{"formula": "reaction Ru(tmm)(CO)3* → Ru(tmm)(CO)2* + CO* on Ru(0001) precovered with 7.5 CO per nm²", "case": "1.59 nm² cell, tmm: trimethylenemethane", "xc": "optB88-vdW//rev-vdW-DF2", "remark": "the same calculation in rev-vdW-DF2 missed its lab check on clean surfaces' barriers; an earlier saddle may be higher; the clean surface's value is doubtful", "ΔETS relative to the clean surface (gas-phase reference for both) [eV]": 0.75}
{"formula": "CO2* ⟶ CO* + O* on a 7.8 nm⁻² CO-precovered, Si-terminated NiSi2(111) surface", "case": "slab area 1.15 × 10⁻¹⁴ cm² per cell", "xc": "r2SCAN+rVV10//rev-vdW-DF2", "remark": "the same calculation in rev-vdW-DF2 missed its lab check on clean surfaces' barriers; the layer has a lower arrangement that the search missed; the barrier may be too high, as the path starts above the reactants' lowest state; the surface itself rearranges; the layer rearranges into a higher form than its reference, and a lower one may exist; the layer is metastable", "ΔETS relative to the clean surface (gas-phase reference for both) [eV]": 0.24}
{"formula": "surface reaction NbF5_ad → NbF4_ad + F_ad on Si-terminated NbSi2(10-12) in the presence of 5.2 coadsorbed I per nm²", "case": "slab area 1.53 × 10⁻¹⁴ cm² per cell", "xc": "rev-vdW-DF2", "remark": "this method missed its lab check on clean surfaces' barriers; the saddle is mainly another motion than the bond's breaking; it binds differently on the clean surface", "ΔETS relative to the clean surface (gas-phase reference for both) [eV]": 0.53}
{"formula": "SiH2I2* dissociating to SiH2I* + I* on Co/Si-terminated CoSi(100) at 0.6 iPr-dad/nm²", "case": "1.56 nm² cell, iPr-dad: 1,4-diisopropyl-1,4-diazabutadiene", "xc": "optB88-vdW//rev-vdW-DF2", "remark": "the same calculation in rev-vdW-DF2 missed its lab check on clean surfaces' barriers; the clean surface's value is doubtful; the clean surface's cell may differ in width", "ΔETS relative to the clean surface (gas-phase reference for both) [eV]": -0.11}